Experimentally, ZrCl4 (P2/c) has a formation enthalpy of -980.5 kJ/mol (single crystal, 298 K). With r2SCAN+rVV10, we obtain for ZrCl4 in Pca21 a formation enthalpy of -2.16 eV atom⁻¹.

Calculations on Zr5AlPb3 in P63/mcm with r2SCAN meta-GGA yield a formation enthalpy of -0.45 eV atom⁻¹.

With linear response in PBEsol, we obtain for Nb3ReOs2 in P-3m1 a λ_e-ph of 1.65.

Calculations on NaLi2PS4 in Pna21 (temperature: 300) with Boltzmann equation in PET-MAD, on a structure that the potential relaxed and DFT didn't yield a mean lattice thermal conductivity κ_L at room temperature (BTE, machine learning potential) of 0.94 W/(m·K), a lattice contribution to the thermal conductivity at room temperature, maximum over all directions (Boltzmann transport, machine-learnt potential) of 1.13 W/(m·K), a lattice thermal conductivity along the least conductive direction at room temperature (BTE, machine-learned potential) of 0.79 W/(m·K), a highest-to-lowest directional ratio of lattice thermal conductivity κ_l at room temperature obtained by solving the BTE with a machine learning potential (MLP) of 1.43, an orientation-averaged phonon thermal conductivity at room temperature excluding phonon-isotope scattering (BTE with MLIP force constants) of 0.95 W/(m·K) and an average phonon broadening relative to mode frequency at room temperature from the BTE with a machine-learning force field of 4.2 %.